Calculated properties

Compound	Symmetry	Case	Theory	Remark	γ_surf [J m⁻²]
Rb2LiTiCl6 (10-10) surface	#164	18.1 Å film	DFT-HSE06	-	0.1
TaPt8 (001) surface	#139	3.9 Å film	HISS	doubtful: it includes the strain energy of another functional's geometry	2.3
Sc4ZrRh (110) surface	#12	9.4 Å film	DFT-r2SCAN	-	1.6
Co2Cu5 (100) surface	#71	6.1 Å film	MEAM (force field)	-	1.5